NiV₂S₄ (space group Fd-3m) by r2SCAN meta-GGA -> interband ε2 at 0.5 eV 41, interband ε2 at 0.75 eV 17, interband ε2 at 1 eV 12, interband ε2 at 1.25 eV 11, interband ε2 at 1.5 eV 7.0, interband ε2 at 2 eV 9.1
LaPt₂In₅ (space group Immm) by r2SCAN meta-GGA -> interband ε2 at 3 eV 13, interband ε2 at 5 eV 7.1
Pd5SiBi (space group P4/mmm) by r2SCAN meta-GGA -> interband ε2 at 3 eV 12, interband ε2 at 5 eV 6.4
Y6BiSb5 (space group C2/m) by r2SCAN+rVV10 -> interband ε2 at 0.5 eV 2.7, interband ε2 at 0.75 eV 0.59, interband ε2 at 1 eV 7.9, interband ε2 at 1.25 eV 16, interband ε2 at 1.5 eV 13, interband ε2 at 2 eV 12
LaCuAl₂Si (space group I4mm) by r2SCAN meta-GGA -> interband ε2 at 3 eV 17, interband ε2 at 5 eV 8.1
La₂Pd₃Ga₅ (space group Ibam) by r2SCAN meta-GGA -> interband ε2 at 3 eV 11, interband ε2 at 5 eV 7.5
Y₂Cu₄ZnSi₃ (space group P-4m2) by r2SCAN meta-GGA -> interband ε2 at 0.5 eV 74, interband ε2 at 0.75 eV 39, interband ε2 at 1 eV 22, interband ε2 at 1.25 eV 18, interband ε2 at 1.5 eV 15, interband ε2 at 2 eV 12
Sn₄Sb₂P (space group R-3m) by r2SCAN+rVV10 -> interband ε2 at 3 eV 9.9, interband ε2 at 5 eV 4.9